First-principles data

With r²SCAN, we obtain for BaYPd10 intermetallic (Pmmm) a permittivity at 633 nm (ε1) of -6.2 and a permittivity at 633 nm (ε2) of 20.
With r²SCAN, we obtain for Sc3PS2 (Immm) a field gradient Vzz (P) of 0.79 ×10²¹ V/m², a field gradient's asymmetry (P) of 0.31, a field gradient Vzz (S) of -0.66 ×10²¹ V/m², a field gradient's asymmetry (S) of 0.04, a quadrupole coupling size (S) of 1.11 MHz and a highest NQR line (S) of 0.556 MHz.
With r²SCAN+rVV10, we obtain for the francium lithium europium chloride Fr2LiEuCl6 (Fm-3m) a volume of 29.2 Å³/atom.
With r²SCAN, we obtain for Y3MgCu2 (P4/mmm) an interband ε2 (3 eV) of 5.7 and an interband ε2 (5 eV) of 5.9.
Calculations on Y7GaS5 (Cmcm) with r²SCAN yield a mean Bader basin volume (Y) of 17.1 Å³, a mean Bader basin volume (Ga) of 38.4 Å³ and a mean Bader basin volume (S) of 27.0 Å³.
Calculations on Zr2IrGa2 intermetallic (P4/mbm) with r²SCAN yield an interband ε2 (3 eV) of 15 and an interband ε2 (5 eV) of 9.0.
With HSE06, we obtain for PbCrO(BO3) (Pnma) a theoretical least direct gap of 3.58 eV and a theoretical band gap with spin-orbit coupling of 3.21 eV.
With r²SCAN, we obtain for Ca6PdZn5 intermetallic (Cmmm) an absorption of a small sphere in water (400 to 700 nm) of 36 μm²/μm³ and an absorption of a small sphere in water (700 to 1350 nm) of 4.9 μm²/μm³.
Calculations on CrRh2 intermetallic (P63/mmc) with r²SCAN yield a largest spin moment within a sphere of 2.45 μB.
Calculations on the cesium thallium fluoride Cs2Tl3F5 (C2/m) with r²SCAN yield a distance to the next valence band of 0.21 eV.
With r²SCAN, we obtain for Sb-121 Mossbauer data on calcium gold antimonide Ca3Au8Sb (R3m) an isomer shift against InSb (Sb) of -2.89 mm/s, a quadrupole coupling (Sb) of -0.64 mm/s, a field gradient Vzz (Sb) of 1.46 ×10²¹ V/m² and a field gradient's asymmetry (Sb) of 0.00.
With r²SCAN+rVV10, we obtain for CH5N5O6PbS (P-1) a distance to the next valence band of 0.14 eV.